Calculated properties

monoclinic caesium carbonate in P2_1/c, No. 14 / LDA / unit-cell parameter a 6.002 Å / b-axis lattice constant 10.159 Å / c lattice constant 7.615 Å / interaxial angle β 98.12 deg
AlB2-type lutetium diboride in P6/mmm, No. 191 / BEEF-vdW / unit-cell parameter a 3.236 Å / c lattice constant 3.710 Å; vs observed: a = 3.246, c = 3.704 Å (hexagonal)
A15 Cr3Ga in Pm-3n / r²SCANh / unit-cell parameter a 4.938 Å; vs observed: a = 4.645 Å (Cr3Si type)
powellite (calcium molybdate) / r²SCAN+rVV10 / unit-cell parameter a 5.203 Å / c lattice constant 11.302 Å; vs observed: a = 5.23, c = 11.44 Å